Calculated properties

* V_O+H complex in a-InSnO with In:Sn = 1:1, mean value over the sites: HSE06 (relaxed in HSE06) + transition-state theory with r²SCAN prefactors (remark: a learned potential made the glass; not checked against measurements) log10 rate constant (s⁻¹) at 100 °C for transfer of H from metal to oxygen forming OH, lowest-barrier path, charge state +1 3.0, log10 rate constant (s⁻¹) at 250 °C for transfer of H from metal to oxygen forming OH, lowest-barrier path, charge state +1 5.9, log10 rate constant (s⁻¹) at 400 °C for transfer of H from metal to oxygen forming OH, lowest-barrier path, charge state +1 7.6
* O-site vacancy in 1:1 Ga:Sn amorphous oxide (cation atomic ratio), mean value over the sites: HSE06 + transition-state theory with r²SCAN prefactors (remark: a learned potential made the glass; not checked against measurements) log10(rate/s⁻¹) at T = 100 °C, vacancy migration by the lowest-barrier single hop, charge +2 2.9, log10(rate/s⁻¹) at T = 250 °C, vacancy migration by the lowest-barrier single hop, charge +2 5.7, log10(rate/s⁻¹) at T = 400 °C, vacancy migration by the lowest-barrier single hop, charge +2 7.3